formula	space group	method	result
La2MnGe3	Fmmm	r²SCAN	plasma frequency ωp 1.78 eV; vF,rms 2.61 ×10⁵ m/s; resistivity–mean free path product (ρλ) 42.0 ×10⁻¹⁶ Ω m²; minimum plasma energy ħω_p 1.71 eV; Drude plasma energy (maximum over directions) 1.89 eV; resistivity scaling figure of merit ρλ for the best axis 37.0 ×10⁻¹⁶ Ω m²
Cu2LiP2	#139	r²SCAN	plasma frequency ωp 4.88 eV; vF,rms 8.35 ×10⁵ m/s; resistivity–mean free path product (ρλ) 17.3 ×10⁻¹⁶ Ω m²; minimum plasma energy ħω_p 4.83 eV; Drude plasma energy (maximum over directions) 4.98 eV; resistivity scaling figure of merit ρλ for the best axis 16.8 ×10⁻¹⁶ Ω m²
Rh4FeCr3	#139	r²SCAN	plasma frequency ωp 4.24 eV; vF,rms 3.13 ×10⁵ m/s; resistivity–mean free path product (ρλ) 9.62 ×10⁻¹⁶ Ω m²; minimum plasma energy ħω_p 3.08 eV; Drude plasma energy (maximum over directions) 4.71 eV; resistivity scaling figure of merit ρλ for the best axis 7.98 ×10⁻¹⁶ Ω m²
PtYbO3	#63	r²SCAN	plasma frequency ωp 0.81 eV; vF,rms 0.42 ×10⁵ m/s; resistivity–mean free path product (ρλ) 52.5 ×10⁻¹⁶ Ω m²; minimum plasma energy ħω_p 0.20 eV; Drude plasma energy (maximum over directions) 1.31 eV; resistivity scaling figure of merit ρλ for the best axis 26.5 ×10⁻¹⁶ Ω m²
Ca3La3Pd4	Amm2	r²SCAN	plasma frequency ωp 2.13 eV; vF,rms 2.42 ×10⁵ m/s; resistivity–mean free path product (ρλ) 29.2 ×10⁻¹⁶ Ω m²; minimum plasma energy ħω_p 1.90 eV; Drude plasma energy (maximum over directions) 2.38 eV; resistivity scaling figure of merit ρλ for the best axis 24.4 ×10⁻¹⁶ Ω m²
V2Sc2C3	#12	r²SCAN	plasma frequency ωp 3.13 eV; vF,rms 3.03 ×10⁵ m/s; resistivity–mean free path product (ρλ) 16.7 ×10⁻¹⁶ Ω m²; minimum plasma energy ħω_p 2.21 eV; Drude plasma energy (maximum over directions) 4.07 eV; resistivity scaling figure of merit ρλ for the best axis 9.92 ×10⁻¹⁶ Ω m²
Bi3Ca2	#52	r²SCAN+rVV10	plasma frequency ωp 3.14 eV; vF,rms 7.00 ×10⁵ m/s; resistivity–mean free path product (ρλ) 37.0 ×10⁻¹⁶ Ω m²; minimum plasma energy ħω_p 1.81 eV; Drude plasma energy (maximum over directions) 3.71 eV; resistivity scaling figure of merit ρλ for the best axis 27.7 ×10⁻¹⁶ Ω m²
Y4PTe3	#139	r²SCAN+rVV10	plasma frequency ωp 4.39 eV; vF,rms 7.28 ×10⁵ m/s; resistivity–mean free path product (ρλ) 19.4 ×10⁻¹⁶ Ω m²; minimum plasma energy ħω_p 2.42 eV; Drude plasma energy (maximum over directions) 5.10 eV; resistivity scaling figure of merit ρλ for the best axis 14.7 ×10⁻¹⁶ Ω m²
LaCa5	#123	r²SCAN	plasma frequency ωp 2.45 eV; vF,rms 2.93 ×10⁵ m/s; resistivity–mean free path product (ρλ) 26.5 ×10⁻¹⁶ Ω m²; minimum plasma energy ħω_p 2.01 eV; Drude plasma energy (maximum over directions) 2.65 eV; resistivity scaling figure of merit ρλ for the best axis 23.5 ×10⁻¹⁶ Ω m²
SnAuAg6	#187	r²SCAN	plasma frequency ωp 5.75 eV; vF,rms 9.65 ×10⁵ m/s; resistivity–mean free path product (ρλ) 14.9 ×10⁻¹⁶ Ω m²; minimum plasma energy ħω_p 5.27 eV; Drude plasma energy (maximum over directions) 6.61 eV; resistivity scaling figure of merit ρλ for the best axis 11.6 ×10⁻¹⁶ Ω m²
ScRuPdIn	F-43m	r²SCAN	plasma frequency ωp 3.23 eV; vF,rms 4.85 ×10⁵ m/s; resistivity–mean free path product (ρλ) 25.0 ×10⁻¹⁶ Ω m²
Zn2PtMgBa	#44	r²SCAN	plasma frequency ωp 4.56 eV; vF,rms 6.13 ×10⁵ m/s; resistivity–mean free path product (ρλ) 15.9 ×10⁻¹⁶ Ω m²; minimum plasma energy ħω_p 3.99 eV; Drude plasma energy (maximum over directions) 4.96 eV; resistivity scaling figure of merit ρλ for the best axis 13.0 ×10⁻¹⁶ Ω m²
ZnRh4Hf2Mg	#166	r²SCAN	plasma frequency ωp 2.82 eV; vF,rms 5.21 ×10⁵ m/s; resistivity–mean free path product (ρλ) 34.9 ×10⁻¹⁶ Ω m²; minimum plasma energy ħω_p 2.81 eV; Drude plasma energy (maximum over directions) 2.83 eV; resistivity scaling figure of merit ρλ for the best axis 34.7 ×10⁻¹⁶ Ω m²
Ti8CN4	P-4m2	r²SCAN	plasma frequency ωp 2.78 eV; vF,rms 2.41 ×10⁵ m/s; resistivity–mean free path product (ρλ) 17.9 ×10⁻¹⁶ Ω m²; minimum plasma energy ħω_p 2.66 eV; Drude plasma energy (maximum over directions) 3.00 eV; resistivity scaling figure of merit ρλ for the best axis 16.2 ×10⁻¹⁶ Ω m²
BaAuBi2	Cmcm	r²SCAN+rVV10	plasma frequency ωp 4.39 eV; vF,rms 7.93 ×10⁵ m/s; resistivity–mean free path product (ρλ) 21.7 ×10⁻¹⁶ Ω m²; minimum plasma energy ħω_p 1.80 eV; Drude plasma energy (maximum over directions) 5.94 eV; resistivity scaling figure of merit ρλ for the best axis 12.8 ×10⁻¹⁶ Ω m²
Sn2PrLi	#63	r²SCAN	plasma frequency ωp 3.27 eV; vF,rms 6.37 ×10⁵ m/s; resistivity–mean free path product (ρλ) 32.3 ×10⁻¹⁶ Ω m²; minimum plasma energy ħω_p 1.90 eV; Drude plasma energy (maximum over directions) 3.84 eV; resistivity scaling figure of merit ρλ for the best axis 25.3 ×10⁻¹⁶ Ω m²
BiAu2Sb2	#166	r²SCAN+rVV10	plasma frequency ωp 5.58 eV; vF,rms 8.44 ×10⁵ m/s; resistivity–mean free path product (ρλ) 14.2 ×10⁻¹⁶ Ω m²; minimum plasma energy ħω_p 5.30 eV; Drude plasma energy (maximum over directions) 5.72 eV; resistivity scaling figure of merit ρλ for the best axis 13.8 ×10⁻¹⁶ Ω m²
Sn3InSr	#62	r²SCAN	plasma frequency ωp 3.75 eV; vF,rms 5.60 ×10⁵ m/s; resistivity–mean free path product (ρλ) 21.4 ×10⁻¹⁶ Ω m²; minimum plasma energy ħω_p 3.52 eV; Drude plasma energy (maximum over directions) 4.08 eV; resistivity scaling figure of merit ρλ for the best axis 18.0 ×10⁻¹⁶ Ω m²
La5Zn2In5	C2/m	r²SCAN	plasma frequency ωp 2.10 eV; vF,rms 3.23 ×10⁵ m/s; resistivity–mean free path product (ρλ) 39.3 ×10⁻¹⁶ Ω m²; minimum plasma energy ħω_p 1.59 eV; Drude plasma energy (maximum over directions) 2.37 eV; resistivity scaling figure of merit ρλ for the best axis 31.2 ×10⁻¹⁶ Ω m²
AgOsLa2C	#123	r²SCAN	plasma frequency ωp 4.24 eV; vF,rms 5.70 ×10⁵ m/s; resistivity–mean free path product (ρλ) 16.1 ×10⁻¹⁶ Ω m²; minimum plasma energy ħω_p 3.69 eV; Drude plasma energy (maximum over directions) 5.17 eV; resistivity scaling figure of merit ρλ for the best axis 12.1 ×10⁻¹⁶ Ω m²
CuPtPdHf	#119	r²SCAN	plasma frequency ωp 4.80 eV; vF,rms 6.25 ×10⁵ m/s; resistivity–mean free path product (ρλ) 14.1 ×10⁻¹⁶ Ω m²; minimum plasma energy ħω_p 4.18 eV; Drude plasma energy (maximum over directions) 5.86 eV; resistivity scaling figure of merit ρλ for the best axis 9.28 ×10⁻¹⁶ Ω m²
Rh5ZrSc4	#123	r²SCAN	plasma frequency ωp 4.07 eV; vF,rms 4.45 ×10⁵ m/s; resistivity–mean free path product (ρλ) 14.8 ×10⁻¹⁶ Ω m²; minimum plasma energy ħω_p 3.72 eV; Drude plasma energy (maximum over directions) 4.68 eV; resistivity scaling figure of merit ρλ for the best axis 12.8 ×10⁻¹⁶ Ω m²
Al3Ir4Sc	#123	r²SCAN	plasma frequency ωp 3.29 eV; vF,rms 5.79 ×10⁵ m/s; resistivity–mean free path product (ρλ) 30.4 ×10⁻¹⁶ Ω m²; minimum plasma energy ħω_p 3.13 eV; Drude plasma energy (maximum over directions) 3.37 eV; resistivity scaling figure of merit ρλ for the best axis 26.1 ×10⁻¹⁶ Ω m²
TaSeBr	#12	r²SCAN+rVV10	plasma frequency ωp 1.68 eV; vF,rms 2.89 ×10⁵ m/s; resistivity–mean free path product (ρλ) 54.3 ×10⁻¹⁶ Ω m²; minimum plasma energy ħω_p 0.96 eV; Drude plasma energy (maximum over directions) 2.42 eV; resistivity scaling figure of merit ρλ for the best axis 29.5 ×10⁻¹⁶ Ω m²